Relaxed structures from a DFT study of a Si vacancy near the interface of Hf0.5Zr0.5O2/SiO2 on Si(001)

They can include metastable forms and reference structures, such as a clean host or a free molecule. Learned potentials proposed many of the starting structures, and made any amorphous part.

A periodic cell (H4Hf17O130Si121Zr16, charge -1, net moment 1 μB), relaxed in r2SCAN:
288
Lattice="10.8885 0 0 0 10.8885 0 1.0861 -0.355 38.0228" pbc="T T T"
O 2.898 2.781 0.134
O 8.357 8.161 0.197
Si 4.071 3.913 0.308
Si 9.502 9.315 0.291
Si 2.053 7.122 0.42
Si 1.64 1.789 0.458
Si 7.268 7.005 0.547
Si 4.146 9.461 0.48
Si 7.552 1.854 0.606
Si 9.233 3.637 0.652
Si 0.286 8.207 1.584
Si 2.877 0.136 1.696
Si 8.527 0.07 1.739
Si 5.715 2.847 1.682
Si 3.071 5.519 1.751
Si 5.675 8.229 1.767
Si 0.161 2.831 1.902
Si 8.402 5.446 1.878
Si 1.563 9.592 3.043
Si 4.314 1.498 3.065
Si 1.62 4.227 3.139
Si 9.898 6.851 3.095
Si 7.074 9.614 3.059
Si 9.829 1.344 3.218
Si 6.977 4.152 3.196
Si 4.383 6.851 3.168
Si 5.666 0.072 4.395
Si 2.945 8.242 4.425
Si 8.441 8.21 4.389
Si 0.295 0.015 4.539
Si 8.406 2.756 4.479
Si 2.998 2.895 4.524
Si 5.691 5.512 4.572
Si 0.373 5.573 4.589
Si 7.019 1.389 5.784
Si 1.645 1.45 5.834
Si 9.802 4.146 5.813
Si 7.073 6.907 5.82
Si 9.756 9.54 5.803
Si 4.343 9.57 5.771
Si 4.304 4.31 6.019
Si 1.801 6.904 5.997
Si 8.344 -0.013 7.139
Si 5.647 2.735 7.142
Si 2.963 0.021 7.156
Si 0.313 2.846 7.199
Si 8.386 5.472 7.16
Si 5.474 8.018 7.156
Si 0.204 8.17 7.166
Si 3.514 6.086 7.797
Si 9.734 1.395 8.446
Si 6.928 9.455 8.428
Si 4.303 1.383 8.527
Si 6.988 4.08 8.488
Si 1.743 4.307 8.494
Si 9.741 6.8 8.543
Si 1.552 9.531 8.486
Si 2.873 7.952 9.646
Si 5.402 5.38 9.658
Si 5.65 -0.046 9.827
Si 11.009 -0.037 9.816
Si 8.319 2.675 9.845
Si 2.904 2.764 9.836
Si 8.287 8.137 9.836
Si 11.072 5.396 9.886
Si 4.273 9.377 11.04
Si 1.516 1.343 11.056
Si 6.819 6.739 11.068
Si 6.98 1.302 11.248
Si 9.641 4.046 11.184
Si 1.53 6.793 11.196
Si 9.641 9.497 11.224
Si 4.284 4.053 11.25
Si 2.909 -0.039 12.306
Si 11.023 2.619 12.432
Si 8.208 5.412 12.483
Si 11.045 8.144 12.55
Si 5.633 2.668 12.631
Si 2.921 5.475 12.572
Si 5.608 8.117 12.556
Si 8.284 -0.079 12.669
Si 1.493 4.013 13.702
Si 1.61 9.56 13.73
Si 4.215 1.22 13.844
Si 9.627 6.765 13.842
Si 9.734 1.283 13.915
Si 6.95 4.072 14.004
Si 4.203 6.874 14.018
Si 6.941 9.422 14.093
Si 2.592 2.463 15.025
Si 10.858 5.161 15.009
Si 0.518 0.155 15.149
Si 8.68 2.938 15.167
Si 3.234 8.728 15.196
Si 5.046 10.347 15.189
Si 5.801 5.73 15.29
Si 8.19 7.798 15.417
O 1.52 1.367 15.604
O 9.791 4.059 15.666
O 7.016 6.719 15.764
H 0.719 5.854 16.084
O 3.075 3.247 16.378
O 8.141 2.175 16.518
H 5.33 -0.092 16.585
O 11.174 10.231 16.568
O 5.069 5.389 16.716
O 2.467 8.63 16.686
O 8.883 8.057 16.909
Si 1.261 9.34 17.526
Si 2.583 3.339 17.913
O 6.48 3.576 17.915
Si 7.848 2.718 18.008
O 1.062 3.958 18.023
O 10.003 5.894 17.988
Si 5.285 4.645 18.118
Si 9.757 7.488 18.16
O 11.196 8.224 18.213
O 9.228 3.447 18.505
O 2.641 1.869 18.564
O 3.807 4.167 18.622
Si 10.503 4.475 18.606
O 1.933 10.228 18.711
O 7.43 1.521 18.992
O 5.884 5.583 19.305
Si 2.041 0.736 19.525
O 8.985 7.742 19.607
O 11.432 1.252 19.913
O 6.628 10.101 20.003
O 10.755 4.724 20.185
Si 7.505 0.569 20.276
O 9.096 0.254 20.467
Si 6.37 5.215 20.806
O 2.912 0.585 20.881
Si 10.363 1.026 21.076
O 7.831 4.584 21.068
Si 9.206 8.011 21.195
Hf 5.994 8.816 21.33
O 5.302 4.165 21.475
O 6.359 6.687 21.515
O 10.401 8.959 21.538
O 7.059 1.237 21.672
O 3.277 5.763 21.711
Zr 9.742 4.485 21.799
O 10.02 2.418 21.908
O 4.141 8.25 21.937
O 7.871 8.6 22.032
O 9.348 6.616 22.075
O 2.866 3.151 22.197
Si 3.91 4.368 22.236
O 1.55 7.672 22.199
O 11.002 0.282 22.374
Si 3.024 7.184 22.422
O 5.406 10.287 22.608
Hf 3.149 1.049 22.786
Zr 0.68 9.228 23.139
O 11.311 4.8 23.165
Zr 7.599 6.65 23.349
O 2.571 9.98 23.308
Hf 6.584 0.868 23.566
O 4.896 1.95 23.606
O 1.597 1.82 23.757
O 3.854 4.594 23.897
O 6.471 5.028 23.858
Hf 10.436 1.557 23.979
O 8.415 1.978 24.035
O 8.869 4.884 23.958
O 3.347 7.201 24.094
O 5.884 7.625 24.086
Hf 1.854 3.83 24.207
Zr 4.437 9.209 24.165
O 11.48 7.841 24.722
Zr 10.44 6.026 24.779
O 8.733 7.469 24.828
O 10.633 10.647 24.801
O 6.255 10.164 24.927
Hf 5.045 5.94 25.031
O 3.719 0.329 25.115
Zr 7.525 3.629 25.066
O 11 3.083 25.3
O 1.405 5.479 25.501
O 6.583 1.693 25.578
Zr 4.542 2.218 25.776
O 2.703 3.024 25.952
O 5.595 4.04 25.98
Hf 2.155 7.322 26.07
O 3.715 8.765 26.088
O 6.716 6.289 26.368
O 3.776 6.049 26.569
O 8.635 9.759 26.586
O 9.797 6.007 26.662
Zr 6.832 -0.237 26.812
Hf 8.315 7.593 26.838
Hf 10.539 10.451 26.85
O 1.471 0.794 26.93
O 1.276 9.13 26.936
O 8.007 3.758 26.971
Zr 3.035 10.476 26.974
O 9.945 1.481 27.125
Hf 0.936 2.734 27.212
O 4.723 0.892 27.406
O 6.527 8.808 27.632
Zr 6.507 4.938 27.951
O 1.888 6.873 28.108
O 9.967 7.934 28.11
O 7.296 1.151 28.245
O 10.403 3.938 28.268
O 2.254 3.768 28.398
Hf 8.891 2.521 28.471
O 4.913 3.666 28.506
Zr 3.363 5.481 28.571
O 8.035 6.189 28.612
Hf 9.968 5.877 28.835
O 5.222 6.417 28.926
O 10.618 10.346 28.946
O 2.785 9.709 28.963
Zr 0.83 8.526 29.069
Zr 5.622 1.893 29.283
O 0.92 1.879 29.442
O 7.309 3.486 29.484
Hf 5.791 8.343 29.476
O 5.424 10.481 29.729
O 3.74 1.508 29.969
O 11.08 6.943 30.211
Hf 2.363 2.969 30.296
O 9.264 1.89 30.36
O 2.917 5.102 30.464
O 7.394 8.215 30.477
Hf 3.62 10.369 30.608
Zr 10.896 0.502 30.685
O 9.562 4.693 30.814
O 4.432 8.483 30.982
O 0.92 9.375 30.992
O 5.848 2.538 31.337
Zr 7.93 3.272 31.508
O 1.985 0.879 31.701
O 1.058 3.696 31.737
Si 10.589 4.523 32.044
Si 7.73 8.429 32.044
O 3.506 3.376 32.172
O 7.103 4.981 32.191
O 9.194 7.873 32.299
Hf 11.185 7.881 32.256
O 9.895 0.14 32.407
O 2.418 7.227 32.353
O 7.487 9.98 32.408
Si 4.847 2.617 32.626
Zr 2.53 5.191 32.59
O 7.802 1.727 32.731
O 11.241 5.83 32.722
O 3.232 9.856 32.782
O 6.527 7.627 32.881
Si 8.415 0.273 33.045
O 4.296 1.127 32.995
Si 2.778 0.495 33.096
O 4.76 5.974 33.073
Hf 4.082 7.974 33.056
O 9.776 3.615 33.153
Si 6.408 5.975 33.229
O 5.46 3.346 33.947
O 11.213 8.743 34.033
O 1.963 0.798 34.421
O 2.462 5.257 34.545
O 7.218 5.87 34.638
O 8.257 0.099 34.663
Si 10.01 3.466 34.821
O 3.432 7.675 34.907
O 11.534 2.902 35.152
O 8.805 2.545 35.334
O 3.506 2.582 35.415
O 9.677 4.946 35.361
O 9.284 7.499 35.35
Si 5.133 2.844 35.489
Si 10.776 8.181 35.48
O 6.218 1.615 35.634
Si 1.984 1.98 35.553
Si 8.526 6.087 35.602
Si 2.472 6.519 35.569
Si 7.829 1.286 35.681
O 11.846 7.023 35.839
O 5.467 3.869 36.709
O 10.843 9.274 36.703
O 1.903 1.312 37.023
O 2.926 5.976 37.023
O 7.944 6 37.111
O 8.2 0.848 37.174
H 10.786 3.701 37.333
H 5.868 9.692 37.289
O 4.136 7.988 37.999

A periodic cell (H4Hf17O130Si121Zr16, charge -1, net moment 1 μB), relaxed in r2SCAN:
288
Lattice="10.8885 0 0 0 10.8885 0 1.0861 -0.355 38.0228" pbc="T T T"
O 2.9 2.69 0.143
O 8.375 8.086 0.208
Si 4.072 3.822 0.323
Si 9.513 9.248 0.305
Si 2.057 7.031 0.413
Si 1.635 1.702 0.451
Si 7.268 6.943 0.547
Si 4.155 9.361 0.463
Si 7.548 1.785 0.607
Si 9.22 3.563 0.644
Si 0.3 8.125 1.59
Si 2.873 0.019 1.666
Si 8.519 -0.002 1.742
Si 5.711 2.752 1.704
Si 3.076 5.439 1.754
Si 5.682 8.159 1.781
Si 0.15 2.751 1.881
Si 8.383 5.37 1.867
Si 4.315 1.338 3.042
Si 1.609 4.14 3.111
Si 9.879 6.774 3.082
Si 1.591 9.49 3.066
Si 7.079 9.543 3.081
Si 9.827 1.274 3.213
Si 6.958 4.097 3.2
Si 4.388 6.774 3.178
Si 2.969 2.724 4.42
Si 8.447 8.141 4.405
Si 8.388 2.689 4.454
Si 2.979 8.148 4.48
Si 0.296 10.815 4.52
Si 5.657 10.834 4.454
Si 0.346 5.485 4.551
Si 5.684 5.452 4.6
Si 1.645 1.346 5.814
Si 7.027 1.322 5.78
Si 9.781 4.076 5.782
Si 9.786 9.467 5.82
Si 4.269 4.072 5.87
Si 7.077 6.861 5.86
Si 4.372 9.422 5.908
Si 1.76 6.786 5.981
Si 8.396 -0.022 7.12
Si 0.231 2.709 7.14
Si 5.669 2.684 7.119
Si 8.422 5.439 7.145
Si 2.988 -0.018 7.179
Si 0.255 8.126 7.194
Si 5.666 7.999 7.39
Si 3.163 5.437 7.462
Si 6.897 4.181 8.435
Si 4.313 1.386 8.532
Si 9.671 1.408 8.464
Si 1.558 4.099 8.494
Si 9.736 6.81 8.546
Si 1.56 9.548 8.518
Si 7.035 9.55 8.48
Si 5.269 5.738 9.326
Si 11.004 0.014 9.828
Si 2.92 2.776 9.843
Si 8.261 2.785 9.822
Si 5.692 0.027 9.854
Si 11.087 5.443 9.88
Si 2.915 8.208 9.89
Si 8.34 8.191 9.871
Si 6.777 6.827 11.002
Si 1.509 1.399 11.075
Si 4.288 4.259 11.085
Si 9.624 4.119 11.172
Si 1.543 6.853 11.213
Si 4.32 9.566 11.187
Si 6.984 1.406 11.262
Si 9.662 9.563 11.256
Si 2.907 0.104 12.391
Si 11.006 2.693 12.425
Si 8.178 5.506 12.438
Si 5.606 2.833 12.545
Si 2.935 5.54 12.565
Si 5.644 8.191 12.582
Si 11.051 8.203 12.57
Si 8.288 0.003 12.677
Si 1.482 4.089 13.691
Si 1.616 9.626 13.745
Si 9.596 6.839 13.832
Si 4.229 1.389 13.857
Si 9.74 1.355 13.925
Si 6.944 4.165 13.97
Si 4.214 6.95 14.022
Si 6.954 9.511 14.114
Si 2.583 2.561 15.038
Si 10.833 5.234 14.991
Si 8.66 3.012 15.149
Si 0.526 0.224 15.16
Si 3.25 8.814 15.198
Si 5.05 10.465 15.175
Si 5.805 5.801 15.294
Si 8.184 7.876 15.43
O 1.541 1.429 15.605
O 9.773 4.129 15.654
O 7.005 6.802 15.781
H 0.688 5.931 16.069
O 3.047 3.348 16.393
O 8.1 2.26 16.498
H 5.332 0.011 16.576
O 11.182 10.301 16.58
O 5.088 5.422 16.718
O 2.48 8.697 16.687
O 8.891 8.123 16.917
Si 1.269 9.399 17.527
Si 2.565 3.412 17.93
Si 7.83 2.76 18.007
O 6.442 3.589 17.967
O 1.04 4.014 18.035
O 9.998 5.952 17.991
Si 5.274 4.692 18.131
Si 9.762 7.547 18.165
O 11.203 8.281 18.214
O 9.205 3.504 18.494
O 2.637 1.936 18.57
O 3.786 4.245 18.637
Si 10.481 4.529 18.609
O 1.948 10.283 18.711
O 7.461 1.533 18.974
O 5.885 5.634 19.31
Si 2.047 0.79 19.523
O 8.99 7.791 19.613
O 11.433 1.292 19.914
O 6.634 10.126 19.999
O 10.733 4.767 20.189
Si 7.513 0.594 20.27
O 9.101 0.275 20.479
Si 6.37 5.244 20.807
O 2.922 0.628 20.876
Si 10.37 1.051 21.079
O 7.827 4.607 21.069
Si 9.204 8.04 21.205
Hf 5.998 8.84 21.324
O 5.3 4.191 21.467
O 6.362 6.712 21.525
O 10.399 8.984 21.557
O 7.056 1.266 21.662
O 3.275 5.786 21.707
Zr 9.736 4.506 21.807
O 10.024 2.44 21.914
O 4.148 8.269 21.945
O 7.868 8.628 22.04
O 9.343 6.64 22.077
O 2.866 3.173 22.195
Si 3.909 4.392 22.23
O 1.554 7.697 22.198
O 11.019 0.307 22.371
Si 3.026 7.205 22.422
O 5.409 10.307 22.604
Hf 3.153 1.069 22.782
Zr 0.686 9.249 23.145
O 11.314 4.818 23.167
O 2.58 10.002 23.306
Zr 7.599 6.668 23.356
Hf 6.587 0.886 23.559
O 4.896 1.963 23.61
O 1.604 1.836 23.76
O 3.856 4.616 23.892
O 6.474 5.04 23.856
Hf 10.442 1.572 23.979
O 8.419 1.991 24.033
O 8.871 4.898 23.958
O 3.349 7.218 24.095
O 5.887 7.637 24.099
Hf 1.861 3.846 24.206
Zr 4.442 9.225 24.166
O 11.485 7.853 24.724
O 10.639 -0.23 24.798
Zr 10.444 6.039 24.78
O 8.739 7.479 24.835
O 6.268 10.175 24.918
Hf 5.05 5.949 25.032
O 3.73 0.333 25.126
Zr 7.528 3.64 25.066
O 11.003 3.095 25.3
O 1.409 5.489 25.503
O 6.588 1.701 25.576
Zr 4.548 2.22 25.786
O 2.709 3.033 25.949
O 5.599 4.046 25.976
Hf 2.161 7.329 26.069
O 3.723 8.771 26.09
O 6.724 6.285 26.369
O 3.78 6.053 26.569
O 8.645 9.758 26.589
O 9.8 6.005 26.664
Zr 6.841 -0.24 26.806
Hf 8.32 7.591 26.843
Hf 10.548 10.453 26.847
O 1.48 0.797 26.927
O 1.282 9.13 26.939
O 8.011 3.754 26.973
Zr 3.043 10.476 26.982
O 9.953 1.482 27.12
Hf 0.939 2.735 27.206
O 4.735 0.886 27.411
O 6.534 8.806 27.631
Zr 6.511 4.93 27.951
O 1.896 6.873 28.109
O 9.968 7.925 28.12
O 7.306 1.143 28.241
O 10.408 3.933 28.269
O 2.258 3.761 28.395
Hf 8.896 2.515 28.472
O 4.919 3.651 28.495
Zr 3.364 5.476 28.567
O 8.036 6.18 28.616
Hf 9.969 5.868 28.839
O 5.224 6.407 28.924
O 10.623 10.341 28.942
O 2.789 9.703 28.971
Zr 0.832 8.517 29.072
Zr 5.63 1.882 29.282
O 0.922 1.871 29.441
O 7.311 3.473 29.485
Hf 5.796 8.332 29.474
O 5.435 10.469 29.731
O 3.746 1.496 29.965
O 11.086 6.927 30.212
Hf 2.369 2.955 30.289
O 9.266 1.876 30.359
O 2.926 5.087 30.459
O 7.397 8.191 30.476
Hf 3.633 10.357 30.612
Zr 10.901 0.49 30.683
O 9.563 4.675 30.819
O 4.441 8.469 30.985
O 0.912 9.359 30.994
O 5.853 2.52 31.339
Zr 7.933 3.252 31.51
O 1.99 0.857 31.694
O 1.062 3.679 31.732
Si 10.591 4.502 32.046
Si 7.731 8.408 32.043
O 3.51 3.357 32.167
O 7.104 4.96 32.189
O 9.194 7.853 32.301
Hf 11.185 7.863 32.258
O 9.899 0.121 32.402
O 2.418 7.21 32.352
O 7.488 9.961 32.398
Si 4.848 2.596 32.625
Zr 2.532 5.171 32.58
O 7.806 1.705 32.733
O 11.242 5.81 32.723
O 3.232 9.833 32.784
O 6.53 7.608 32.882
Si 8.419 0.25 33.039
O 4.295 1.104 32.988
Si 2.777 0.472 33.091
O 4.761 5.953 33.066
Hf 4.081 7.951 33.06
O 9.783 3.587 33.155
Si 6.409 5.955 33.225
O 5.455 3.317 33.954
O 11.215 8.713 34.041
O 1.956 0.769 34.412
O 2.464 5.213 34.534
O 7.216 5.842 34.634
O 8.265 0.062 34.656
Si 10.01 3.431 34.824
O 3.434 7.629 34.912
O 11.534 2.868 35.159
O 8.808 2.505 35.336
O 3.506 2.539 35.421
O 9.673 4.909 35.366
O 9.286 7.463 35.353
Si 5.134 2.797 35.491
Si 10.78 8.139 35.484
O 6.218 1.567 35.618
Si 1.982 1.94 35.554
Si 8.524 6.052 35.6
Si 2.473 6.467 35.565
Si 7.831 1.244 35.675
O 11.848 6.976 35.832
O 5.469 3.799 36.729
O 10.851 9.22 36.719
O 1.902 1.25 37.013
O 2.911 5.896 37.015
O 7.932 5.963 37.105
O 8.189 0.798 37.169
H 10.765 3.632 37.325
H 5.89 9.588 37.276
O 4.162 7.874 37.981

A periodic cell (H4Hf17O130Si121Zr16, charge -1, net moment 1 μB), relaxed in r2SCAN:
288
Lattice="10.8885 0 0 0 10.8885 0 1.0861 -0.355 38.0228" pbc="T T T"
O 2.803 2.695 0.143
O 8.263 8.067 0.193
Si 3.997 3.798 0.333
Si 9.405 9.222 0.306
Si 1.548 1.694 0.439
Si 1.935 7.005 0.429
Si 7.148 6.929 0.524
Si 4.033 9.347 0.461
Si 7.457 1.745 0.615
Si 9.122 3.531 0.637
Si 0.154 8.093 1.613
Si 2.765 0.014 1.656
Si 5.615 2.691 1.72
Si 2.992 5.423 1.748
Si 8.249 5.34 1.83
Si 5.577 8.152 1.771
Si 8.417 10.849 1.769
Si 10.94 2.722 1.871
Si 1.46 9.498 3.031
Si 4.215 1.28 3.065
Si 1.515 4.119 3.083
Si 9.669 6.753 3.091
Si 6.962 9.512 3.118
Si 9.737 1.253 3.219
Si 6.882 4.046 3.191
Si 4.294 6.767 3.165
Si 2.881 2.704 4.401
Si 2.851 8.164 4.41
Si 8.301 2.648 4.483
Si 0.173 5.452 4.463
Si 8.241 8.096 4.522
Si 0.187 10.794 4.538
Si 5.544 10.772 4.522
Si 5.601 5.414 4.561
Si 1.56 1.348 5.797
Si 6.929 1.292 5.825
Si 4.187 4.065 5.818
Si 9.704 4.056 5.785
Si 1.546 6.798 5.793
Si 9.652 9.459 5.845
Si 4.211 9.331 5.95
Si 6.821 6.77 6.017
Si 5.619 2.736 7.139
Si 3.1 5.668 7.15
Si 2.936 0.018 7.17
Si 0.227 2.749 7.162
Si 8.383 5.438 7.18
Si 11.09 8.151 7.164
Si 8.235 10.773 7.192
Si 4.947 7.482 7.865
Si 1.668 4.221 8.422
Si 9.682 1.335 8.452
Si 4.325 1.379 8.532
Si 7.004 4.088 8.502
Si 9.741 6.821 8.546
Si 6.822 9.346 8.511
Si 1.573 9.542 8.495
Si 5.705 5.676 9.668
Si 3.181 8.249 9.652
Si 11.074 0.019 9.823
Si 2.994 2.857 9.799
Si 0.284 5.486 9.845
Si 5.75 0.049 9.869
Si 8.383 2.731 9.851
Si 8.386 8.23 9.88
Si 1.597 1.441 11.032
Si 4.391 4.258 11.135
Si 1.744 6.892 11.072
Si 9.744 4.128 11.159
Si 7.04 6.847 11.205
Si 4.387 9.589 11.18
Si 7.069 1.398 11.277
Si 9.748 9.575 11.253
Si 2.988 0.14 12.371
Si 11.106 2.703 12.415
Si 3.029 5.581 12.546
Si 11.218 8.214 12.489
Si 5.72 2.833 12.573
Si 8.395 5.495 12.552
Si 5.726 8.227 12.606
Si 8.376 0.003 12.689
Si 1.588 4.104 13.669
Si 1.708 9.654 13.724
Si 4.324 1.394 13.858
Si 9.829 1.374 13.914
Si 9.813 6.868 13.87
Si 7.058 4.163 14.002
Si 4.305 6.971 14.029
Si 7.045 9.53 14.135
Si 2.674 2.571 15.027
Si 10.987 5.231 15.037
Si 0.605 0.235 15.145
Si 8.773 3.018 15.173
Si 3.331 8.837 15.194
Si 5.138 10.483 15.19
Si 5.91 5.816 15.287
Si 8.305 7.895 15.418
O 1.625 1.439 15.584
O 9.892 4.136 15.665
O 7.14 6.797 15.742
H 0.878 5.852 16.134
O 3.104 3.363 16.39
O 8.223 2.251 16.519
H 5.399 0.047 16.59
O 11.253 10.317 16.567
O 5.182 5.463 16.713
O 2.547 8.718 16.676
O 8.969 8.147 16.921
Si 1.337 9.417 17.519
Si 2.63 3.426 17.93
O 6.514 3.598 17.924
Si 7.902 2.77 18.011
O 10.075 5.969 17.985
O 1.106 4.025 18.06
Si 5.35 4.702 18.113
Si 9.835 7.564 18.168
O 11.275 8.301 18.215
O 9.263 3.53 18.517
O 2.698 1.954 18.579
O 3.861 4.259 18.618
Si 10.545 4.549 18.623
O 2.012 10.303 18.702
O 7.507 1.557 18.986
O 5.956 5.627 19.305
Si 2.097 0.806 19.523
O 9.051 7.798 19.61
O 0.588 1.299 19.906
O 6.67 10.14 19.996
O 10.78 4.798 20.203
Si 7.552 0.605 20.273
O 9.142 0.285 20.478
Si 6.397 5.247 20.815
O 2.961 0.638 20.88
Si 10.413 1.062 21.072
O 7.852 4.613 21.095
Si 9.233 8.047 21.206
Hf 6.019 8.852 21.317
O 5.315 4.2 21.464
O 6.377 6.719 21.523
O 10.415 9.003 21.57
O 7.091 1.27 21.667
O 3.292 5.796 21.704
Zr 9.767 4.517 21.81
O 10.057 2.45 21.908
O 4.17 8.278 21.941
O 7.888 8.63 22.028
O 9.37 6.65 22.081
O 2.88 3.183 22.194
Si 3.923 4.4 22.228
O 1.574 7.71 22.194
O 11.066 0.323 22.366
Si 3.046 7.216 22.418
O 5.437 10.311 22.602
Hf 3.168 1.082 22.79
Zr 0.709 9.26 23.148
O 11.334 4.831 23.174
O 2.604 10.01 23.306
Zr 7.616 6.674 23.35
Hf 6.605 0.895 23.56
O 4.913 1.971 23.608
O 1.622 1.852 23.771
O 3.87 4.624 23.89
O 6.49 5.049 23.856
Hf 10.459 1.583 23.973
O 8.436 2.002 24.031
O 8.888 4.906 23.958
O 3.365 7.226 24.092
O 5.904 7.645 24.098
Hf 1.878 3.858 24.214
Zr 4.461 9.233 24.163
O 11.499 7.859 24.723
O 10.645 -0.221 24.79
Zr 10.454 6.048 24.785
O 8.747 7.485 24.836
O 6.277 10.184 24.919
Hf 5.062 5.96 25.03
O 3.739 0.349 25.125
Zr 7.542 3.648 25.065
O 11.01 3.105 25.3
O 1.418 5.498 25.512
O 6.601 1.709 25.577
Zr 4.56 2.23 25.79
O 2.721 3.043 25.955
O 5.61 4.055 25.971
Hf 2.173 7.339 26.071
O 3.731 8.784 26.088
O 6.726 6.295 26.371
O 3.79 6.061 26.568
O 8.649 9.761 26.588
O 9.802 6.01 26.666
Zr 6.847 -0.235 26.808
Hf 8.321 7.596 26.845
Hf 10.551 10.461 26.841
O 1.48 0.804 26.921
O 1.285 9.137 26.937
O 8.014 3.762 26.975
Zr 3.045 10.486 26.979
O 9.949 1.488 27.117
Hf 0.936 2.741 27.205
O 4.739 0.891 27.411
O 6.531 8.814 27.632
Zr 6.507 4.935 27.948
O 1.905 6.885 28.11
O 9.967 7.927 28.122
O 7.303 1.146 28.246
O 10.405 3.937 28.271
O 2.25 3.764 28.395
Hf 8.893 2.519 28.472
O 4.913 3.653 28.482
Zr 3.362 5.476 28.565
O 8.032 6.183 28.616
Hf 9.962 5.87 28.841
O 5.218 6.409 28.925
O 10.618 10.345 28.933
O 2.782 9.714 28.97
Zr 11.716 8.52 29.071
Zr 5.62 1.886 29.279
O 0.905 1.875 29.434
O 7.299 3.472 29.482
Hf 5.775 8.338 29.468
O 5.424 10.479 29.734
O 3.731 1.505 29.958
O 11.081 6.927 30.212
Hf 2.348 2.957 30.289
O 9.254 1.881 30.361
O 2.912 5.089 30.457
O 7.374 8.189 30.467
Hf 3.624 10.367 30.612
Zr 10.884 0.491 30.678
O 9.541 4.68 30.817
O 4.422 8.476 30.985
O 0.887 9.362 30.993
O 5.829 2.524 31.339
Zr 7.913 3.252 31.507
O 1.97 0.862 31.682
O 1.036 3.684 31.731
Si 10.565 4.507 32.047
Si 7.702 8.403 32.035
O 3.482 3.357 32.168
O 7.063 4.96 32.162
O 9.164 7.843 32.292
Hf 11.154 7.867 32.257
O 9.873 0.115 32.393
O 2.386 7.217 32.352
O 7.462 9.957 32.389
Si 4.822 2.598 32.623
Zr 2.506 5.176 32.575
O 7.782 1.701 32.725
O 11.213 5.815 32.724
O 3.202 9.836 32.784
O 6.496 7.605 32.87
Si 8.394 0.245 33.029
O 4.269 1.104 32.98
O 4.721 5.954 33.049
Si 2.748 0.476 33.083
Hf 4.046 7.955 33.063
O 9.746 3.594 33.152
Si 6.368 5.951 33.2
O 5.42 3.318 33.957
O 11.16 8.723 34.04
O 1.913 0.776 34.394
O 2.428 5.21 34.529
O 8.234 0.053 34.645
O 7.169 5.826 34.608
Si 9.966 3.428 34.823
O 3.398 7.618 34.915
O 11.494 2.875 35.149
O 8.77 2.491 35.333
O 9.229 7.452 35.338
O 3.466 2.529 35.416
O 9.617 4.902 35.372
Si 1.937 1.941 35.54
Si 5.094 2.785 35.49
Si 10.719 8.137 35.478
O 6.179 1.554 35.605
Si 8.463 6.045 35.586
Si 2.422 6.463 35.562
Si 7.791 1.229 35.668
O 11.797 6.979 35.814
O 5.424 3.769 36.744
O 10.768 9.203 36.726
O 1.836 1.241 36.992
O 2.825 5.88 37.019
O 7.832 5.961 37.074
O 8.133 0.771 37.162
H 10.669 3.571 37.311
H 5.751 9.555 37.257
O 4.014 7.873 38.01
